[DFT-r2SCAN] SnP2S6 in R3: refractive index for light polarized perpendicular to the c axis = 2.642, refractive index for polarisation parallel to the c-axis = 2.165